When the band of the C-H stretch of CH2 bonded to C and N (the lower in wavenumber of 2 such; 3 modes per cell) at the reacting site after the step N-H* + Hf(NEtMe)4 → N-Hf(NEtMe)3* + HNEtMe on (NH₂ + H)/Si(100)-(2×1) with one pair on every dimer and all pairs oriented alike along the row (supercell cross-section 1.2 nm²) is calculated with rev-vdW-DF2 (remark: the product may have lower forms), the ω_harm (intensity-weighted mean) is 2810 cm^-1.
We ran HSE on a F interstitial defect adjacent to a substitutional N impurity in Ge (at the measured lattice, charge 0, C1 but nearly Cs symmetry, local vibrational mode: the 2nd highest of 4) (remark: the structure may be metastable in r2SCAN) and found that its vibrational wavenumber in the harmonic approximation using a cell with 64 sites and a single k point is 599 cm^-1.
We ran r2SCAN+rVV10 on a gain peak (mostly the antisymmetric N-C stretch of CH3 bonded to N) in the infrared difference spectrum (after less before, reacting groups only, field normal to the surface, 20 cm-1 line width) of the step Ti(NMe2)4 → Ti(NMe2)3* + NMe2* on pristine Ru(0001) (supercell cross-section 1.0 nm²) (remark: such values missed their lab check in r2SCAN+rVV10; the product may have lower forms) and found that its harmonic vibrational frequency is 1171 cm^-1.
We ran rev-vdW-DF2 on the band of the Si-O stretch of OH bonded to Si (mixed with the motion of the slab's own bonds; bend of OH bonded to Si; the higher in wavenumber of 2 such; 5 modes per cell) at the reacting site before the step Sn-O-H* + HfCl4 → Sn-O-HfCl3* + HCl (earlier: SnCl4 binds at O-H and loses Cl as HCl, then H2O replaces the grafted group's Cl with OH, releasing HCl (three times)) on alpha-cristobalite SiO₂ (101) surface carrying 4.9 × 10¹⁴ single silanols/cm² (supercell cross-section 1.6 nm²) (remark: such values missed their lab check in r2SCAN+rVV10) and found that its ω_harm (intensity-weighted mean) is 943 cm^-1.
When a Si-for-Ga substitution adjacent to a Mg-for-Ga substitution in GaP (gallium phosphide) (charge 0, Cs symmetry, local vibrational mode: the highest of 4 found about its light atoms, mainly a stretch of P-Si) is calculated with r²SCAN, the harmonic frequency is 477 cm^-1, the vibrational wavenumber in the harmonic approximation using a cell with 64 sites and a single k point is 479 cm^-1 and the ω_harm (defect ²⁸Si → ³⁰Si) is 468 cm^-1.
When the band of the O-H stretch of OH bonded to Ga (2 modes per cell) at the reacting site before the step O-H* + O-AlCl2* → (O)2AlCl* + HCl (earlier: AlCl3 monomer binds at O-H and loses Cl as HCl) on a-InGaZnO₄ (6.9 OH/nm²) (supercell cross-section 1.2 nm²) is calculated with GGA-PBEsol (remark: such values missed their lab check in r2SCAN+rVV10; one small patch, and a learned potential made the glass; other bonds also changed, which the equation doesn't show), the ω_harm (intensity-weighted mean) is 3702 cm^-1.
We ran GGA-PBEsol on the band of the Al-O stretch of O bonded to two Al and Hf (mixed with the Al-O stretch of O bonded to three Al and Hf; one mode per cell) at the reacting site before the step HfCl3* → HfCl2* + Cl* (earlier: HfCl4 dissociates at its bond to Cl) on bare α-Al2O3(0001) (1.4 nm² cell) (remark: such values missed their lab check in r2SCAN+rVV10; other bonds also changed, which the equation doesn't show; less sure, as it couples to atoms that were held) and found that its harmonic vibrational frequency is 723 cm^-1.
We ran HSE06 at r2SCAN's lattice on a N-for-O substitution adjacent to a F-for-O substitution in hexagonal La₂O₃ in P-3m1, no. 164 (charge 0, at a 6-fold site of O and a 4-fold site of O, Cs symmetry, local vibrational mode: the only one) (remark: its lab check passed, but had no case like this; may lie within the host's longitudinal optical band) and found that its harmonic frequency is 574 cm^-1.